First-principles data

| crystal | symmetry | theory | remark | highest zone-center phonon frequency [cm-1] |
|---|---|---|---|---|
| monoclinic RbKTe5 | Cm | r²SCAN | without LO-TO splitting | 166 |
| tetragonal V3Ni4 | I4/mmm | MACE-MPA-0 (machine-learned potential) | without LO-TO splitting | 229 |